| crystal | space group | case | method | result |
|---|---|---|---|---|
| Li$_{3}$RhH$_{4}$ | No. 63 | iridium atom occupying a rhodium lattice site (Ir$_{Rh}$), 1 of 8 replaced | B3LYP | theoretical largest energy gap near the Fermi level 1.492 eV; theoretical electronic gap between occupied and empty levels 1.492 eV |
| Mg3Rh3In | R-3m | neutral In-on-Mg antisite, 28-atom cell | r²SCAN | DOS within ~0.4 eV of E$_{F}$ 0.262 states/eV per atom |
| LiUN$_{2}$ | No. 141 | - | r²SCAN | magnetization M 0.25 μ_B/atom |
| YSc2Ir3 | P4/mmm | (110) surface, 9.2 Å film | r²SCAN | mean distance to the closest neighbouring atom 2.749 Å; slab thickness d between the centres of the outermost atoms 7.511 Å; shortest interatomic distance d$_{min}$ 2.671 Å |